the aqueous cleavage of the Ge-Si bond of Ge(SiH3)2F-SiH3 (a cluster model of SiGe) by water, 3 further explicit waters, in pure water, associative path; LC-ωPBE-D3(BJ)/SMD//B3LYP-D4 (remark: this method missed its lab check; no saddle was found, so a constrained structure stands in for it); activation free energy from the separated reactants to the first transition state (Ge–O bond formation) at 25 °C: 30.2 kJ/mol
hydrolysis of the Si–H bond of the silicon cluster model SiH(SiH3)2-H in water, associative mechanism, in pure water, 3 extra water molecules treated explicitly; LC-ωPBE-D3(BJ)/SMD//B3LYP-D4 (remark: this method missed its lab check; in ωB97M-V/SMD it lies below a neighboring minimum, so is no barrier from that side); relative Gibbs free energy of TS1 (Si-O bond forming and 2 H transfers, 25 °C, separated reactants set to zero): 122.2 kJ/mol
the aqueous oxidation of the Ge-S bond of GeH2(OH)-SGeH3 (a cluster model of GeS2) by Br2, 3 further explicit waters, etchant at 1 mol/L, multistep oxidation; r2SCAN-D4/SMD//B3LYP-D4 (remark: this method missed its lab check; no saddle was found, so a constrained structure stands in for it; in ωB97M-V/SMD it lies below a neighboring minimum, so is no barrier from that side); activation free energy from the separated reactants to the first transition state (S–Br bond formation) at 25 °C: 32.7 kJ/mol; Gibbs energy of the fourth transition state relative to the separated reactants (Br-Br breaks, 25 °C): -25.5 kJ/mol
Ge–Ge scission by HF in aqueous media (germanium modeled as the GeHF2–GeH3 cluster), associative pathway, 3 additional explicit waters, etchant concentration 1 mol/L; r2SCAN-D4/SMD//B3LYP-D4 (remark: this method missed its lab check; in ωB97M-V/SMD it lies below a neighboring minimum, so is no barrier from that side); ΔG at 25 °C from the separated reactants to the first transition state (Ge–F bond formation with hydrogen transfer): 20.9 kJ/mol; free energy of the third activated complex (H transfer) relative to the sum of the individual reactant free energies at 25 °C: 141.6 kJ/mol
the aqueous cleavage of the Y-O bond of Y(OH)2(H2O)-OY(OH)2(H2O) (a cluster model of Y2O3) by H3PO4, 3 further explicit waters, etchant at 1 mol/L, a path on which the metal first binds the new group; ωB97M-V/C-PCM//B3LYP-D4 (remark: this method missed its lab check; no saddle was found, so a constrained structure stands in for it; in ωB97M-V/SMD it lies below a neighboring minimum, so is no barrier from that side; includes the metal's uptake of water; the metal may hold too few waters; forms with a further bridge, which can be much lower, were left out); activation free energy from the separated reactants to the first transition state (Y–O bond formation) at 25 °C: -120.3 kJ/mol
Ge–Ge scission by HF in aqueous media (germanium modeled as the GeH(OH)2–GeH3 cluster), associative pathway, 3 additional explicit waters, etchant concentration 1 mol/L; r2SCAN-D4/SMD//B3LYP-D4 (remark: this method missed its lab check; in ωB97M-V/SMD it lies below a neighboring minimum, so is no barrier from that side); relative Gibbs free energy of TS1 (Ge-F bond forming and 2 H transfers, 25 °C, separated reactants set to zero): 43.7 kJ/mol; free energy of the third activated complex (H transfer) relative to the sum of the individual reactant free energies at 25 °C: 114.4 kJ/mol
Ge-Si bond breaking by F⁻(aq) in SiGe modeled as a GeH3-SiH3 cluster, microsolvated by 3 additional H2O, c(etchant) = 1 mol/L, direct path without an adduct; DLPNO-CCSD(T)/CBS//B3LYP-D4 plus ωB97M-V/SMD solvation (remark: this method missed its lab check; no saddle was found, so a constrained structure stands in for it; in ωB97M-V/SMD it lies below a neighboring minimum, so is no barrier from that side); Gibbs energy at 25 °C of transition state 1 (Ge–F formation with Ge–Si scission) with respect to the infinitely separated reactants: 167.4 kJ/mol; Gibbs free energy of TS2 (Ge–O bond formation) relative to the separated reactants at 25 °C: 172.4 kJ/mol
Si-Br cleavage in SiH(SiH3)2-Br by F⁻ (halogen-etched Si cluster model, aqueous), associative pathway, 3 additional explicit waters, etchant concentration 1 mol/L; LC-ωPBE-D3(BJ)/SMD//B3LYP-D4 (remark: this method missed its lab check; no saddle was found, so a constrained structure stands in for it); activation free energy from the separated reactants to the first transition state (Si–F bond formation) at 25 °C: 34.0 kJ/mol; Gibbs energy at 25 °C of the second transition state, where the silicon–bromine bond breaks, referenced to infinitely separated reactants: 0.0 kJ/mol
H3O⁺-promoted hydrolysis of the Si–N bond of the Si3N4 model cluster SiH(OH)2-NHSiH3 in water, associative pathway, 3 additional explicit waters, etchant concentration 1 mol/L; LC-ωPBE-D3(BJ)/SMD//B3LYP-D4 (remark: this method missed its lab check; the vibrations don't confirm a saddle); activation free energy from the separated reactants to the first transition state (Si–O bond formation) at 25 °C: 43.1 kJ/mol
cleavage of the Ge–O bond by HBr in water for the Ge(OH)3-OSiH3 cluster model of oxidized SiGe, 3 additional explicit water molecules, 1 M preassociated etchant, associative pathway; ωB97M-V/C-PCM//B3LYP-D4 (remark: this method missed its lab check; in ωB97M-V/SMD it lies below a neighboring minimum, so is no barrier from that side); relative Gibbs free energy of TS1 (Ge-Br bond forming and 2 H transfers, 25 °C, separated reactants set to zero): 33.6 kJ/mol
H2O2 oxidation of the Si–H bond of the Si model cluster Si(SiH3)2F–H in water, explicit solvation by 3 extra waters, 1 molar etchant, oxidation in more than one elementary step; ωB97M-V/C-PCM//B3LYP-D4 (remark: this method missed its lab check; in ωB97M-V/SMD it lies below a neighboring minimum, so is no barrier from that side); ΔG at 25 °C from the separated reactants to the first transition state (Si–O bond formation with hydrogen transfer): 43.3 kJ/mol
aqueous cleavage of the Si-O bond of SiF2-O in the ring SiF2O(SiH2O)3 (a cluster model of SiO2) by F⁻, associative pathway, 3 additional explicit waters, etchant concentration 1 mol/L; ωB97M-V/SMD//B3LYP-D4 (remark: this method missed its lab check; in ωB97M-V/SMD it lies below a neighboring minimum, so is no barrier from that side); activation free energy from the separated reactants to the first transition state (Si–F bond formation) at 25 °C: 12.5 kJ/mol